DFT results

When one P atom on free-standing monolayer 1H-MoS$_2$ with two S vacancies, one in each face and as close as they can be (at the transition state for permeation) is calculated with r²SCAN+rVV10 (remark: bonds of the sheet break open), the net spin magnetic moment μ$_s$ is 1 Bohr magnetons.
When oxygen vacancy near the Al$_2$SiO$_5$/GaN(0001) interface (4.0 Å into a-Al$_2$SiO$_5$ from interface 1, Ga-face GaN(0001)/a-Al$_2$SiO$_5$, site bonded to 2 Al and 1 Si) is calculated with HSE06 (remark: one site in one model), the net spin magnetic moment in charge state 0 is 0.00 Bohr magnetons and the shortest Si-Al distance across the vacancy in charge state 0 is 2.55 Å.
When a near-interface V_Ga for SiO$_2$ on polar-face GaN (0.6 Å into GaN from interface 1, Ga-face GaN (0001) / SiO$_2$, mixed 3 N, 1 O coordination) is calculated with HSE06 (remark: one site in one model), the net spin magnetic moment in charge state -1 is 2 Bohr magnetons, the shortest O-N distance across the vacancy in charge state -1 is 2.75 Å and the Hirshfeld spin on the main spin-bearing atom, N, q = -1 is 0.76 Bohr magnetons.
When V_Si near the Al$_2$O$_3$/4H-SiC(0001) interface (z = 5.9 Å on the 4H-SiC side of interface 1 (Si-face (0001) 4H-SiC against Al$_2$O$_3$), bonded to 4 C atoms) is calculated with HSE06 (remark: one site in one model), the net spin magnetic moment in charge state -1 is 3 Bohr magnetons, the shortest C···C separation across the vacancy, charge state -1 is 3.32 Å and the Hirshfeld spin on the main spin-bearing atom, C, q = -1 is 0.50 Bohr magnetons.
We ran HSE06 on substitutional defect Sb_Bi in an unsupported BiOCl sheet one monolayer thick (remark: such sites, shapes and spins missed their lab check) and found that its total spin magnetization for charge state 0 is 0.0 Bohr magnetons, its d(Sb–O) to the nearest neighbour at q = 0 is 2.14 Å, its q$_{Bader}$(Sb), charge state 0 is 2.00 e, its total spin magnetization for charge state -2 is 0.0 Bohr magnetons, its d(Sb–O) to the nearest neighbour at q = -2 is 2.05 Å and its q$_{Bader}$(Sb), charge state -2 is 1.99 e.
When substitutional C on an O site with added H near the amorphous SiO$_2$/amorphous InGaZnO$_4$ interface (1.2 Å deep in a-SiO$_2$, measured from interface 1) is calculated with HSE06 (remark: one site in one model), the net spin magnetic moment in charge state -1 is 0.00 Bohr magnetons.
We ran HSE06 on a near-interface H-decorated P_Si defect in the polar-face SiO$_2$/4H-SiC stack (0.8 Å deep in 4H-SiC, interface 1, Si-face (0001) 4H-SiC/SiO$_2$) (remark: one site in one model; its depth differs with its charge) and found that its net spin magnetic moment in charge state 0 is 0.00 Bohr magnetons.
We ran HSE06 on an As dangling bond backed by one each of As, Ga and In, with Se in the As position, near the interface of Al$_2$O$_3$ on As-terminated In$_{0.5}$Ga$_{0.5}$As(001) (0.9 Å deep in In$_{0.5}$Ga$_{0.5}$As, interface 1, top As-terminated In$_{0.5}$Ga$_{0.5}$As(001)/Al$_2$O$_3$ interface) (remark: one site in one model) and found that its net spin magnetic moment in charge state -1 is 1 Bohr magnetons, its d$_{min}$ of the Se atom (bond to Ga, q = -1) is 2.424 Å, its IAO atomic charge of Se for the defect in charge state -1 is -0.33 e and its Hirshfeld spin on the main spin-bearing atom, As, q = -1 is 0.66 Bohr magnetons.
When an O vacancy with added H near the interface of HfO2/SiO2 on Si(001) (model 2) (0.8 Å into the amorphous SiO2 from interface 1, the upper (001) face of Si against SiO2) is calculated with HSE06 (remark: one site in one model; the passivant doesn't stay bonded at the defect; its depth differs with its charge), the net spin magnetic moment in charge state -1 is 0.00 Bohr magnetons, the d$_{min}$ of the H atom (bond to Si, q = -1) is 1.640 Å and the IAO atomic charge of H for the defect in charge state -1 is -0.23 e.
We ran HSE06 on the Nb_W+P_S complex, two substituents on neighbouring sites, in isolated free-standing monolayer 2H-WS$_2$ (remark: the spin is unsure; such sites, shapes and spins missed their lab check) and found that its total spin magnetization for charge state 0 is 0.0 Bohr magnetons.
When one Ar atom on free-standing graphene with a four-atom hole (one C and its three neighbours) (at the bottom of the physisorption potential well) is calculated with rev-vdW-DF2 on r²SCAN+rVV10 geometries, the net spin magnetic moment μ$_s$ is 0.00 Bohr magnetons.
When the Ni adatom on free-standing monolayer GeS (puckered) is calculated with HSE06 (remark: the same atoms are lower as another defect; such sites, shapes and spins missed their lab check), the total spin magnetization for charge state +1 is 1 Bohr magnetons, the d(Ni–S) to the nearest neighbour at q = +1 is 2.24 Å, the height of the Ni atom above the outermost atomic plane (q = +1) is 0.95 Å, the q$_{Bader}$(Ni), charge state +1 is 0.37 e, the total spin magnetization for charge state 0 is 0.0 Bohr magnetons and the d(Ni–S) to the nearest neighbour at q = 0 is 2.09 Å.
When an O vacancy near the interface between amorphous Al$_2$O$_3$ and monolayer MoS$_2$, Al$_2$O$_3$ on top (3.8 Å from interface 2 in a-Al$_2$O$_3$, coordinated by 3 Al) is calculated with HSE06+D3(BJ) (remark: one site in one model), the net spin magnetic moment in charge state +2 is 0.00 Bohr magnetons and the shortest Al···Al separation across the vacancy, charge state +2 is 3.12 Å.
We ran HSE06 on interstitial K near the interface of SiO2 on Si3N4 (2.6 Å into the amorphous SiO2 from interface 2, bonded to 7 O at charge +1) (remark: one site in one model) and found that its net spin magnetic moment in charge state +1 is 0.00 Bohr magnetons, its d$_{min}$ of the K atom (bond to O, q = +1) is 2.635 Å and its IAO atomic charge of K for the defect in charge state +1 is 0.88 e.
When one Cl atom on freestanding graphene with a di-vacancy (atom at the site where it lands) is calculated with rev-vdW-DF2 on r²SCAN+rVV10 geometries (remark: the spin state depends on the k-mesh), the net spin magnetic moment μ$_s$ is 0.00 Bohr magnetons.
When O_i in the interfacial region of HfO$_2$ on Si(001) (interface 2, HfO$_2$ against the lower (001) face of Si, 0.6 Å into the Si, bonded to 2 Si when charged +2, to 2 Si when charged 0) is calculated with HSE06 (remark: one site in one model), the net spin magnetic moment in charge state +1 is 1 Bohr magnetons, the d$_{min}$ of the O atom (bond to Si, q = +1) is 1.592 Å, the IAO atomic charge of O for the defect in charge state +1 is -0.89 e and the Hirshfeld spin on the main spin-bearing atom, Si, q = +1 is 0.49 Bohr magnetons.
When a missing In atom near the HfO$_2$/InAs(001) interface, In-terminated on the InAs side (6.7 Å into the InAs from interface 2, the lower cation-terminated (001) face of InAs against HfO2, at a site bonded to 4 As) is calculated with HSE06 (remark: one site in one model), the net spin magnetic moment in charge state -2 is 1 Bohr magnetons, the shortest As···As separation across the vacancy, charge state -2 is 3.64 Å and the Hirshfeld spin on the main spin-bearing atom, As, q = -2 is 0.58 Bohr magnetons.
When a vacant Al site close to the coherent, pseudomorphic Al$_{0.25}$Ga$_{0.75}$N/GaN(0001) interface (3.5 Å into the Al$_{0.25}$Ga$_{0.75}$N from interface 2, the N-face (000$\bar{1}$) of GaN against Al$_{0.25}$Ga$_{0.75}$N, site bonded to 4 N) is calculated with HSE06 (remark: one site in one model; the defect moves or rebonds away from this site), the net spin magnetic moment in charge state +4 is 1 Bohr magnetons, the shortest N···N separation across the vacancy, charge state +4 is 1.26 Å and the Hirshfeld spin on the main spin-bearing atom, N, q = +4 is 0.76 Bohr magnetons.
We ran HSE06+D3(BJ) on an S vacancy decorated with 2 F atoms in the interfacial region of amorphous HfO$_2$ on monolayer WS$_2$ (d = 1.5 Å from interface 1 into ML WS$_2$) (remark: one site in one model) and found that its net spin magnetic moment in charge state -2 is 0.00 Bohr magnetons.